Computed values

BEEF-vdW gives Ni2Ti (space group Immm, orthorhombic) (lattice fixed to that of VNi2) an electronic DOS in a window of about ±0.2 eV centered on the Fermi energy of 0.789 states/eV per atom and a mean Fermi speed of 3.414 10⁵ m/s.